[HSE06 hybrid DFT] Al2Sr3As3P (C2): shortest distance from As to its first shell of neighbours = 2.466 Å, longest distance from As to its first shell of neighbours = 2.530 Å
[r2SCAN meta-GGA] YNaAs2O7 (C2), +2% uniaxial strain along [100], other dimensions held (remark: doubtful: two programs disagree under PBEsol): shortest distance from As to its first shell of neighbours = 1.663 Å